DFT results

According to DFT-LDA, neutral Vac_La (next to 4 Al and 4 Mg) in MgLa₃Al₂ in P3̄m1, no. 164 (supercell of 48 atoms) has an electronic density of states near the Fermi level (within about 0.4 eV) of 0.809 states/eV per atom.
According to r2SCAN meta-GGA, S_O (4-fold site) in Ni₃O₈ in R3̄, no. 148 (1 out of 24) (remark: not the ground state) has a unit-cell parameter a of 6.698 angstrom, a lattice parameter c of 8.031 angstrom, a ⟨dNN⟩ at the dopant site of 1.592 angstrom and a ΔV/V (per-atom volumes) of 3.697 %.
At the HSE06 hybrid DFT level, a (101)-oriented surface of Hg₂SiS₄ in I4̄2m, no. 121 (slab thickness = 15.1 Å) shows an ionization energy of 6.9 eV.
At the DFT-LDA level, a (010)-oriented surface of YScInN₃ in Pmmn, no. 59 (slab thickness = 4.7 Å) shows an ionization energy of 4.2 eV.
According to AM05, a (101)-oriented surface of Nb₄W₅Mo in P4/mmm, no. 123 (slab thickness = 12.5 Å) (remark: doubtful: it includes the strain energy of another functional's geometry) has a surface energy per unit area of 3.9 J/m2.
At the DFT (PBEsol) level, a (112̄0)-oriented surface of Sr₆Pt₂Au in P3̄1m, no. 162 (slab thickness = 3.7 Å) shows a work function φ of 2.6 eV.
According to DFT (PBEsol), neutral Ti_Ni in TiNiC in P6̄2m, no. 189 (supercell of 27 atoms) (remark: doubtful: the average over energy may be far from the value at the Fermi level itself, and can even change the other way) has an electronic density of states near the Fermi level (within about 0.4 eV) of 0.518 states/eV per atom.
According to PBEsol+D3(BJ), neutral Vac_Be in beryllium selenide in P4/nmm, no. 129 (supercell of 64 atoms) (remark: doubtful: the moment doesn't fit the electron count, so bands are partly filled on this k-mesh) has a net μ_spin per cell of 1.188 Bohr magnetons and a largest local magnetic moment (spin contribution) of 0.099 Bohr magnetons.
At the HSE12s level, Zn_Co in Sc₂Co₃Pt in R3̄m, no. 166 (16.7% Zn doping) shows an electronic density of states near the Fermi level (within about 0.4 eV) of 0.366 states/eV per atom, a spin polarization P close to the Fermi level of -2.66 %, a net μ_spin per cell of 7.398 Bohr magnetons and a largest local magnetic moment (spin contribution) of 2.197 Bohr magnetons.
According to r2SCAN meta-GGA, a (001)-oriented surface of BiF₂Cl in Cmcm, no. 63 (slab thickness = 3.6 Å) has a CBM depth below vacuum of 4.9 eV.
According to WC, orthorhombic copper germanide has an electronic density of states near the Fermi level (within about 0.2 eV) of 0.278 states/eV per atom.
At the SOGGA level, InAlGaP2As in C2 shows a mean atomic volume of 22 Å^3/atom.